Computed values

crystal & symmetry & theory & ΔE_f [eV/atom] \\
\hline
Ba3Au8Ga3 & C2/m & r²SCAN & -0.59 \\
Sr₃Mn₂TcO₉ & P-3m1 & r²SCAN+U & -2.53 \\
ZrWRh₆ & P4/mmm & r²SCAN & -0.52 \\
PaS2Br2 & C2/m & r²SCAN+rVV10 & -1.44 \\
PtAu2Zn4 & Cmmm & r²SCAN & -0.30 \\
PbCo₃(CO₃)₄ & R32 & r²SCAN+U & -1.50 \\
PdGa₂I₆Br₂ & C2/m & r²SCAN+rVV10 & -0.56 \\
Fe₂Pd₈As & C2/m & r²SCAN & -0.18 \\
Ni₂HfSe₃ & P2₁/m & r²SCAN+rVV10 & -0.78 \\
Sc₂Ga₃ & Cmcm & r²SCAN & -0.63 \\
Sr₃Ag₃Sn & C2/m & r²SCAN & -0.37 \\
Sr3Mg9Ag2 & Immm & r²SCAN & -0.06 \\
Fe3Ni & I4/mmm & r²SCAN & -0.01 \\
C₁₃H₁₆N₂O₆S & P1 & r²SCAN+rVV10 & -0.27 \\
Sc₄Zr₂Sn₃N₃ & C2/c & r²SCAN & -1.35 \\
NbCoIr & P6₃/mmc & r²SCAN & -0.37 \\
La₂Y₃Sn₂ & C2/m & r²SCAN & -0.62 \\
Mg3HfTi2N6 & C2/m & r²SCAN & -1.58 \\
Tl₂Ag₂Se₃S & C2 & r²SCAN+rVV10 & -0.21 \\
RbCoOSe & P2₁ & r²SCAN+rVV10 & -0.99 \\
LiTlPuCl₅ & C2/c & r²SCAN+U & -2.02 \\
ScNb₆Sn₅ & R-3m & r²SCAN & -0.31 \\
Nb8Ni & I4/mmm & r²SCAN & -0.02 \\
NH₄Zn(NH₃)PO₄ & P2₁/c & r²SCAN+rVV10 & -1.19 \\
Y₃ScZn₈ & R3m & r²SCAN & -0.38 \\
PbBiO₂(NO₃) & Cm & r²SCAN+rVV10 & -1.02 \\
YRhGa₄ & Pmma & r²SCAN & -0.64 \\
Sr2Pt6GaGe & C2/m & r²SCAN & -0.76 \\
Ca₂La₃Mg₃ & Immm & r²SCAN & -0.05 \\
CaLa2Ag9 & R-3m & r²SCAN & -0.19 \\
Sr6CrN5 & P63/mcm & r²SCAN & -0.81 \\
Tl₂IrI₂Br₄ & C2/m & r²SCAN+rVV10 & -0.53 \\